Computed values

When a neutral native gallium interstitial (Ga<sub>i</sub>) in indium gallium aluminum arsenide In<sub>3</sub>Ga<sub>2</sub>AlAs<sub>6</sub> (space group P3m1) (36-atom cell, μ<sub>i</sub> = μ<sub>i</sub>(pure element)) is calculated with r2SCAN (remark: doubtful: it includes the strain energy of another functional's geometry), the defect formation enthalpy ΔH<sub>f</sub> is 2.82 eV.
When a neutral zinc antisite on the palladium site (Zn<sub>Pd</sub>) (next to 3 La, 3 Pd and 6 Zn) in La-Y-Pd-Zn compound LaYPd<sub>5</sub>Zn<sub>5</sub> (space group P3m1) (36-atom cell, μ<sub>i</sub> = μ<sub>i</sub>(pure element)) is calculated with PET-OMAD-S (machine-learned potential), the defect formation enthalpy ΔH<sub>f</sub> is 0.66 eV.
When a neutral boron vacancy (V<sub>B</sub>) (site 1 of 2) in chromium iron boride CrFeB<sub>4</sub> (space group P-6m2) (24-atom cell, μ<sub>i</sub> = μ<sub>i</sub>(pure element)) is calculated with PBE (remark: doubtful: it includes the strain energy of another functional's geometry), the defect formation enthalpy ΔH<sub>f</sub> is 2.51 eV.
When a neutral O vacancy (site 2 of 3) in SnSi3O8 (space group Immm) (48-atom cell, from the pure elements) is calculated with r2SCAN+D3(BJ), the defect formation enthalpy ΔH<sub>f</sub> is 6.93 eV.
When a neutral palladium vacancy (V<sub>Pd</sub>) (site 2 of 2) in platinum palladium nickel silicide PtPd<sub>3</sub>Ni<sub>2</sub>Si<sub>3</sub> (space group Amm2) (36-atom cell, μ<sub>i</sub> = μ<sub>i</sub>(pure element)) is calculated with MACE-MPA-0 (machine-learned potential), the defect formation enthalpy ΔH<sub>f</sub> is 1.60 eV.
We ran MACE-MPA-0 (machine-learned potential) on a neutral titanium vacancy (V<sub>Ti</sub>) in ordered Hf<sub>0.5</sub>Ti<sub>0.5</sub>O<sub>2</sub> (space group P2<sub>1</sub>2<sub>1</sub>2) (24-atom cell, μ<sub>i</sub> = μ<sub>i</sub>(pure element)) and found that its defect formation enthalpy ΔH<sub>f</sub> is 14.80 eV.
We ran MACE-MPA-0 (machine-learned potential) on a neutral tin antisite on the platinum site (Sn<sub>Pt</sub>) in Li-Cd-Pt-Sn compound LiCdPtSn (space group F-43m) (32-atom cell, μ<sub>i</sub> = μ<sub>i</sub>(pure element)) and found that its defect formation enthalpy ΔH<sub>f</sub> is 2.34 eV.
When a neutral silicon antisite on the germanium site (Si<sub>Ge</sub>) (site 1 of 3) in ordered Si<sub>0.5</sub>Ge<sub>1.5</sub>N<sub>2</sub>O (space group P1) (30-atom cell, μ<sub>i</sub> = μ<sub>i</sub>(pure element)) is calculated with SevenNet-0+D3(BJ) (machine-learned potential), the defect formation enthalpy ΔH<sub>f</sub> is -2.69 eV.